DFT results

When ZrF* decomposition to Zr* + F* on Si-terminated ZrSi2(021) (axis convention c < a < b) is calculated with harmonic transition-state theory on optB88-vdW//rev-vdW-DF2 (remark: the same calculation in rev-vdW-DF2 missed its lab check on barriers), the 200 °C forward rate constant, log10(k/s⁻¹) is -5.7, the 300 °C forward rate constant, log10(k/s⁻¹) is -2.6, the 400 °C forward rate constant, log10(k/s⁻¹) is -0.4 and the log10 of the reverse rate constant in s⁻¹ at 300 °C, per site at unit coverages is 6.2.
We ran ωB97X-D3(BJ) on gaseous ScCl3(PMe3)⁻ (doublet, anion of: trichloro(trimethylphosphine)scandium) and found that its maximum bond angle θ(Cl-Sc-P) is 138 degrees.
We ran HSE06 at r2SCAN's lattice on the C_i defect in 3C-SiC in F-43m (3C polytype, charge +1, D2 but nearly D2d symmetry) and found that its C–C bond length at the defect is 1.309 Å.
We ran RPBE on rescaled r2SCAN geometries on the bound B–vacancy pair, with the vacancy on the Mo site, in Mo2C in Pbcn (B neighbouring 1 C and 4 Mo, vacancy creation included, B from B2H6 precursor giving off H2, Mo removed to its elemental phase) (remark: not checked against measurements) and found that its solution energy without ZPE correction is 2.46 eV and its dissolution energy with r2SCAN zero-point correction is 2.13 eV.
We ran r²SCAN on an O atom (bonded to 1 In and 2 Ga; 2.99 Å from the defect) at an O vacancy (charge 0; the missing O was bonded to 3 Ga; nearest metals Ga at 1.4 Å, Ga at 1.9 Å, Ga at 2.3 Å, In at 3.4 Å and Ga at 3.7 Å) in non-crystalline In-Ga oxide of metal composition In:Ga = 1:1 (remark: not checked against measurements; a learned potential made the glass; with the core hole its sign may differ) and found that its initial-state O 1s core-level shift (CLS) from the mean O binding energy in the defect-free film is 0.08 eV and its O 1s BE shift (initial state only, same atom, defective minus pristine) is -0.28 eV.
When an In atom (bonded to 6 O; 2.68 Å from the defect) at an O vacancy holding two H (charge +2; as one H on metal and a hydroxyl; the missing O was bonded to 4 In; nearest metals In at 1.9 Å, In at 2.4 Å, In at 2.5 Å, In at 2.9 Å and Zn at 3.5 Å) in amorphous In-Zn oxide (In:Zn = 2:1) is calculated with r²SCAN (remark: not checked against measurements; a learned potential made the glass; without the cell's charged background, about 0.2 eV higher per unit of positive charge; with the core hole its sign may differ), the initial-state In 1s core-level shift (CLS) from the mean In binding energy in the defect-free film is -0.10 eV and the In 1s BE shift (initial state only, same atom, defective minus pristine) is 0.17 eV.
We ran HSE06 ΔSCF on r2SCAN+rVV10 geometries on a C atom (in a molecule with no bond to the surface; bonded to H, 2 C and Hf; one of 8 alike) of intact adsorbed Hf(MeCp)2Me(OMe) on β-Si3N4(0001) with 6.0 NH2 and 6.0 NH per nm² (coverage 0.67 per nm²) (remark: its lab check passed, but had no case like this) and found that its C 1s binding energy (referenced to the vacuum level of the adsorbate-free surface, calibrated to one measured line) is 288.90 eV.
We ran GGA-PBEsol on rock salt AlN with Sr on 8.33% of the cation sites and Sn on 8.33% of the cation sites (stress-free, one quasi-random Al40Sr4Sn4N48 cell) (remark: not checked against measurements) and found that its a-axis lattice parameter is 4.231 Å.